Calculated properties

formula & symmetry & system & method & calculated min. direct gap [eV] \\
\hline
Sc2AlN3 & I4/mmm & +2.25% uniaxial strain along [001] & QSGW & 2.012 \\
Mg2SeTe & I-42d & +1.5% biaxial strain in the (100) plane & HSE06 & 3.194 \\